Computed values

Calculations on Mg on Hf's site in monoclinic HfO2 (P21/c) (net spin 1 μB at charge -1 and 0 μB at charge -2) with HISS (remark: one charge is never the lowest (negative U); the carrier changes its orbital on the way; the host also self-traps holes; from an extrapolated curve; such barriers missed their lab check, and real ones can be far lower) yield a classical capture barrier from the configuration-coordinate curves (hole capture at charge -2) of 0.00 eV.